Calculated properties

SnGe4Si7 (Cm), -3% biaxial strain in the (010) plane by DFT (LDA) → volume 21 Å³/atom